[HSE06 on r²SCAN geometries] amorphous phase of In-Ga-Zn-O with 3:1:1 cation stoichiometry, Ga atom (bonded to 4 O; 3.59 Å from the defect) at interstitial H (charge -1; as a hydroxyl; nearest metals Zn at 2.3 Å, Zn at 2.4 Å, Ga at 2.5 Å, Ga at 2.6 Å and In at 2.6 Å) (remark: such values missed their lab check; a learned potential made the glass; it may ionize in a larger cell; metals trap two of the electrons, and in HSE06 such forms are almost never as stable as charge +1): C_Q(⁷¹Ga) = -23.7 MHz